Computed values

According to RPBE at r2SCAN's lattice, a vacancy of Si next to interstitial F in 4H-SiC (P63mc) (4H polytype, charge -3, Cs symmetry) has a bond length F-C (at the defect) of 1.421 Å.
According to r2SCAN+rVV10, an F atom (bonded to C; one of 7 alike) of intact adsorbed octafluorocyclobutane on hydroxylated monoclinic ZrO2(-111), with 4.5 bridging OH per nm² (coverage 0.75 per nm²) has a bond length F-C of 1.34 Å and a height above the adsorbate-free surface's top heavy atom of 3.8 Å.
According to r2SCAN+rVV10, an F atom (bonded to C; one of 2 alike) of intact adsorbed CF2 on TiN(111) with a mixed O/OH termination (O:OH = 2:1) filling all sites of the next N layer (1.08 nm⁻² coverage) (remark: an idealized termination; at best metastable, as a reacted form is lower) has a bond length F-C of 1.37 Å and a height above the adsorbate-free surface's top heavy atom of 1.8 Å.